Computed values

Formula, Symmetry, Theory, Result
N3 V2 Zr2, C2/m, DFT-r2SCAN, ρ_calc 6.65 g/cm^3; energy of cohesion 6.54 eV per atom; N(E_F) 0.466 per eV per atom
V2MoRu, Fm-3m, r²SCAN+rVV10, ρ_calc 9.09 g/cm^3; energy relative to the most stable decomposition products -26 meV per atom; energy of cohesion 5.95 eV per atom; N(E_F) 0.35 per eV per atom
Ag2 Ga1 In1 Se4, I-42m, DFT-r2SCAN, ρ_calc 5.64 g/cm^3; energy relative to the most stable decomposition products 21 meV per atom; energy of cohesion 3.15 eV per atom
Ca1 Cd1 P4 Si2, C2, r²SCAN+rVV10, ρ_calc 3.26 g/cm^3; energy of cohesion 3.90 eV per atom
CaIn2Se4, Cccm, r²SCAN+rVV10, ρ_calc 5.08 g/cm^3; energy relative to the most stable decomposition products 24 meV per atom; energy of cohesion 3.74 eV per atom
Nb6 Ru1 Zn1, Pm-3, DFT-r2SCAN, ρ_calc 8.84 g/cm^3; energy relative to the most stable decomposition products 12 meV per atom; energy of cohesion 5.96 eV per atom; N(E_F) 0.56 per eV per atom
Mn4 O8 Sr1, I4/m, DFT-r2SCAN, ρ_calc 5.28 g/cm^3; energy relative to the most stable decomposition products 63 meV per atom; energy of cohesion 5.11 eV per atom; N(E_F) 0.21 per eV per atom
Li1 P2 Se6 V1, C2, DFT-r2SCAN, ρ_calc 4.13 g/cm^3; energy relative to the most stable decomposition products -23 meV per atom; energy of cohesion 3.42 eV per atom